Calculated properties

Pr(SO₄)(OH) (space group P2₁/c) was studied in DFT (r2SCAN) (remark: without LO-TO splitting), where its highest phonon wavenumber at q = 0 (without LO–TO splitting) equals 3686 1/cm.
CuAu-ordered GaAlAs2 (space group P-4m2) was studied in DFT (r2SCAN), where its mass-specific heat capacity at 300 K equals 0.368 kJ/(kg K).
Within r²SCAN + SOC, n-type conduction in CuS₂F (space group C222₁) (remark: The undoped crystal's own electrons and holes change the coefficient by 10 μV/K or more up to 10²¹ per cm³ at 300 K, up to 10²¹ at 600 K and up to 10²¹ at 900 K, and the second set's often at heavier doping and lower temperature too. Those values hang on the overlap, and on giving electrons and holes the same relaxation time. r2SCAN can close a real gap. HSE06 gives these bands no gap) is found to have a Seebeck coefficient S at T = 900 K and doping concentration 1e+18 cm⁻³ of -12 uV/K, a Seebeck coefficient S at T = 900 K and doping concentration 1e+19 cm⁻³ of -12 uV/K, a Seebeck coefficient S at T = 900 K and doping concentration 1e+20 cm⁻³ of -13 uV/K and a Seebeck coefficient S at T = 900 K and doping concentration 1e+21 cm⁻³ of -18 uV/K.
BaMnTeO₆ (space group P312) was studied in r²SCAN+U, where its square root of the c-axis mean-square displacement (MSD) of Ba at 298 K equals 0.075 angstrom, its square root of the mean-square displacement (MSD) of Ba along an axis normal to c at 298 K equals 0.099 angstrom, its square root of the c-axis mean-square displacement (MSD) of Mn at 298 K equals 0.079 angstrom, its square root of the mean-square displacement (MSD) of Mn along an axis normal to c at 298 K equals 0.062 angstrom, its square root of the c-axis mean-square displacement (MSD) of Te at 298 K equals 0.074 angstrom and its square root of the mean-square displacement (MSD) of Te along an axis normal to c at 298 K equals 0.060 angstrom.